crystal  symmetry  system  method  remark  principal ⁷³Ge hyperfine value (smallest in size) [MHz]  principal ⁷³Ge hyperfine value (middle in size) [MHz]  principal ⁷³Ge hyperfine value (largest in size) [MHz]
quartz-type germania  -  substitutional Y impurity at the Ge site complexed with a substitutional Al impurity at the Ge site, charge -1, spin 1/2, about C1 symmetry, nucleus: Ge with 4 O at 1.72 to 1.75 Å, 3.09 Å from the atom with the most spin  DFT-HSE06  the isotropic part lacks core polarization  0.35  0.55  0.58
diamond-cubic germanium  Fd-3m, cubic  Ru on a lattice site, at the measured lattice, charge -1, spin 1/2, about C3v symmetry, nucleus: Ge with 4 Ge at 2.44 to 2.45 Å, 8.08 Å from the atom with the most spin, mean of 3 alike  DFT-HSE06  sensitive to the k-mesh; the isotropic part lacks core polarization  -9.31  -9.58  -10.2